First-principles data

Task: estimate the r²SCAN result for Ir6 Mg1 P4 in #187.
Answer: ε2 at 0.5 eV excluding the intraband (Drude) term 38, ε2 at 0.75 eV excluding the intraband (Drude) term 31, ε2 at 1 eV excluding the intraband (Drude) term 22, ε2 at 1.25 eV excluding the intraband (Drude) term 15, ε2 at 1.5 eV excluding the intraband (Drude) term 14 and ε2 at 2 eV excluding the intraband (Drude) term 12

Task: estimate the r²SCAN result for Au5 Mg4 Pd1 in #12.
Answer: ε2 at 0.5 eV excluding the intraband (Drude) term 114, ε2 at 0.75 eV excluding the intraband (Drude) term 60, ε2 at 1 eV excluding the intraband (Drude) term 40, ε2 at 1.25 eV excluding the intraband (Drude) term 24, ε2 at 1.5 eV excluding the intraband (Drude) term 19 and ε2 at 2 eV excluding the intraband (Drude) term 11

Q: What does r²SCAN give for Ca2GaSi3 in Fmmm?
A: The ε2 at 0.5 eV excluding the intraband (Drude) term is 22, the ε2 at 0.75 eV excluding the intraband (Drude) term is 24, the ε2 at 1 eV excluding the intraband (Drude) term is 42, the ε2 at 1.25 eV excluding the intraband (Drude) term is 21, the ε2 at 1.5 eV excluding the intraband (Drude) term is 10 and the ε2 at 2 eV excluding the intraband (Drude) term is 5.1.

Q: What does r2SCAN+rVV10 give for Sr2 Te6 Y3 in #12?
A: The ε2 at 3 eV excluding the intraband (Drude) term is 8.1 and the ε2 at 5 eV excluding the intraband (Drude) term is 9.2.

Q: What does r²SCAN give for Hf1 In6 Sc1 in #123?
A: The ε2 at 0.5 eV excluding the intraband (Drude) term is 118, the ε2 at 0.75 eV excluding the intraband (Drude) term is 42, the ε2 at 1 eV excluding the intraband (Drude) term is 23, the ε2 at 1.25 eV excluding the intraband (Drude) term is 24, the ε2 at 1.5 eV excluding the intraband (Drude) term is 27 and the ε2 at 2 eV excluding the intraband (Drude) term is 28.

Q: What does r²SCAN give for Ge1 Mg3 N1 in #221?
A: The ε2 at 0.5 eV excluding the intraband (Drude) term is 38, the ε2 at 0.75 eV excluding the intraband (Drude) term is 31, the ε2 at 1 eV excluding the intraband (Drude) term is 24, the ε2 at 1.25 eV excluding the intraband (Drude) term is 9.7, the ε2 at 1.5 eV excluding the intraband (Drude) term is 4.4 and the ε2 at 2 eV excluding the intraband (Drude) term is 3.1.

Task: estimate the r²SCAN result for Fe2 Sn1 Ti1 in #123.
Answer: ε2 at 0.5 eV excluding the intraband (Drude) term 54, ε2 at 0.75 eV excluding the intraband (Drude) term 44, ε2 at 1 eV excluding the intraband (Drude) term 31, ε2 at 1.25 eV excluding the intraband (Drude) term 26, ε2 at 1.5 eV excluding the intraband (Drude) term 25 and ε2 at 2 eV excluding the intraband (Drude) term 18

Task: estimate the r²SCAN result for BaPd4As2 in Cmmm.
Answer: ε2 at 3 eV excluding the intraband (Drude) term 9.2 and ε2 at 5 eV excluding the intraband (Drude) term 5.4